{"compound": "rhombohedral Ta2NiAl3", "space_group": "R-3m, rhombohedral", "method": "DFT-PBEsol", "C33 [GPa]": 372.9, "C44 [GPa]": 126.3, "Drude plasma energy ħω_p averaged over directions [eV]": 3.467, "ab-plane unscreened plasma frequency [eV]": 3.290, "c-axis Drude plasma frequency [eV]": 3.797, "direction-averaged resistivity scaling figure of merit (ρ0λ) [10⁻¹⁶ Ω m²]": 15.85}